HSE06 run on tetragonal barium orthotellurate (Ba3TeO6) [I41/a, #88] finished: calculated band gap = 5.2 eV
r²SCAN+rVV10 run on rhombohedral Na6Tl(N3)7 [R-3, #148] finished: calculated band gap = 4.0 eV
HSE06 run on B2P2O7F2 [C2] finished: calculated band gap = 9.4 eV
HSE06 run on ZnAl10O16 [R3m] finished: calculated band gap = 6.4 eV